With RPBE on PBEsol geometries, we obtain for Ir-site Y impurity at the 60° dislocation (b = 1/2⟨110⟩) in Ir (Fm-3m, #225) (Burgers vector 1/2⟨110⟩, line along ⟨110⟩, glide plane (111), one defect per 8.1 Å of line) (remark: the same calculation in r2SCAN missed its lab check in other metals) a binding energy to the dislocation (positive = attractive) of 1.81 eV. With r2SCAN+rVV10, we obtain for a freestanding HfO₂ membrane with (101) faces and 8 cation layers, derived from the polar oIII polymorph (Pca2_1) (polar axis c, with 3 × (O replaced by 2 F) on each face per 36 Å² cell) (remark: not checked against measurements; it may have no barrier to the lower form; only metastable) a mean bond length of oxygen with 3 cation neighbours on the positively polarised face of 2.06 angstrom and a mean net Bader charge of O coordinated to 3 metal atoms at the positive polar face of -1.26 e.